First-principles data

clean copper (111) surface, ordered monolayer of the carboxylic acid C11H5F17O2 (R-COOH → RCOO* + ½ H2, R = 1H,1H,2H,2H-perfluorodecyl), 2.6 × 10¹⁴ molecules/cm², 1 per cell / rev-vdW-DF2 (remark: this kind of calculation missed its lab check; such tilts were far too large) / θ$_{tilt}$ of the chains (vs surface normal) 50 °
bare Mo(110), ordered monolayer of the thiol C6H5F9S (R-SH → RS* + ½ H2, R = 1H,1H,2H,2H-perfluorohexyl), 2.38 molecules per nm², 1 per cell / rev-vdW-DF2 (remark: this kind of calculation missed its lab check; such tilts were far too large) / θ$_{tilt}$ of the chains (vs surface normal) 66 °